Calculated properties

Calculations on GaAsO₄ [No. 20] with r2SCAN meta-GGA (remark: without LO-TO splitting) yield a highest optical phonon frequency at Γ of 956 cm-1. With PET-OMat-S (machine-learned potential), we obtain for MoGa₂Al [No. 139] (remark: without LO-TO splitting) a highest optical phonon frequency at Γ of 278 cm-1.